compound; symmetry; case; functional; remark; result
Y2HfTi3Rh6; I4mm; -; GGA-PBEsol; -; average volume per atom 16.5 Å^3/atom
W2NiCuAl4; Pmmm; -; HISS+SOC; -; calculated bandgap 0.00 eV
Ti3Ir2Sn3; P-62m; Sc incorporated on the Ti sublattice, sublattice concentration 1/9; r²SCAN; -; "lattice parameter along the a axis 7.421 Å; lattice constant c 3.022 Å; mean dopant–neighbour distance over the 12 closest atoms 2.940 Å; relative change in mean atomic volume 1.212 %"
Mg2IrZn2; C2/c; -; r²SCAN; -; closest atom–atom distance 2.595 Å
Cs4Mg2Cd2SbAs3; Fmm2; -; r²SCAN; -; "speed of sound (shear waves, polycrystal) 1.696 km s⁻¹; Debye temperature derived from elastic moduli 174.4 K"
PbAt2; P6_3mc; isolated sheet, 2L; mBEEF; -; m_e* 0.21 m₀
YAuSi(10-10) surface; P-62m; thickness t = 18.0 Å; GGA-PBEsol; -; vacuum work function 3.06 eV
Mg2HfCu9; R-3m; Li incorporated on the Cu sublattice (site 1 of 3), sublattice concentration 1/36; GGA-PBEsol; -; density of states within about 0.4 eV of the Fermi energy 0.495 states/eV per atom
ZrTi3Te8; -; isolated sheet; r²SCAN; -; vacuum work function 4.99 eV
Rb2CaCdF6; Fm-3m; neutral Ca interstitial, 40-atom cell; r²SCAN; -; largest displacement magnitude among host-lattice atoms 0.665 Å
zirconium dioxide; P4_2/nmc; Au incorporated on the Zr sublattice, sublattice concentration 1/16; r²SCAN+D3(BJ)-ATM; -; "total magnetization of the cell 1 μ_B; maximum site-projected spin moment 0.355 μ_B"
stannite-type Cu2HgSiTe4; -; Br incorporated on the Te sublattice, sublattice concentration 1/16; r²SCAN+SOC; doubtful: it includes the strain energy of another functional's geometry; ΔE_sub 0.45 eV
InGaAl2N4; I-4; neutral vacant Ga site, periodic cell with 32 atoms; r²SCAN; doubtful: the cell, or its vacuum, may be too small for this result; "mean radial displacement of the defect's first coordination shell (positive outward) 0.382 Å; largest displacement magnitude among host-lattice atoms 0.385 Å"
ScV2; I4/mmm; -; SevenNet-l3i5 (machine-learned potential); -; "C11 206.4 GPa; C12 66.69 GPa; C13 107.9 GPa; C33 182.2 GPa; C44 22.32 GPa"
ZnCdGe2P2As2; C2; -; GGA-PBEsol; -; incompressibility 72 GPa
TaCoTe2; P2_1/c; isolated sheet, 2L; r²SCAN+D3(BJ); -; "⟨d_NN⟩ 2.529 Å; vertical distance between the top and bottom atoms 12.02 Å; average interlayer spacing 7.409 Å"